DFT results

Calculations on trisilylamine adsorbed on Ge(100)-(2×1), with one OH and one H on each dimer, and every OH on the same side of the row (coverage 0.78 per nm², intact) with r²SCAN+rVV10 (remark: at best metastable, as a reacted form is lower in r2SCAN+rVV10) yield a minimum H-bond length, surface O-H···N (H···acceptor distance) of 2.09 Å and a maximum change in Si–N bond length upon adsorption of 0.021 Å.

With r²SCAN+rVV10, we obtain for WF6 adsorbed on chlorinated α-Al2O3(0001), with 5.1 terminal Cl and 5.1 bridging OH per nm² (coverage 0.73 per nm², intact) (remark: at best metastable, as a reacted form is lower in r2SCAN+rVV10) a minimum H-bond length, surface O-H···F (H···acceptor distance) of 2.11 Å and a maximum change in W–F bond length upon adsorption of 0.035 Å.

Calculations on WCl6 adsorbed on silicon (100)-(2×1) with one OH and one H on every dimer, the OH groups lined up on the same side of the row (molecular adsorption, coverage 0.85 nm⁻²) with r²SCAN+rVV10 (remark: the gap nearly closes, so it's sensitive to the cell and method; the surface is metastable, as it has a lower form; at best metastable, as a reacted form is lower in r2SCAN+rVV10) yield a minimum H-bond length, surface O-H···Cl (H···acceptor distance) of 2.31 Å and a maximum change in W–Cl bond length upon adsorption of 0.124 Å.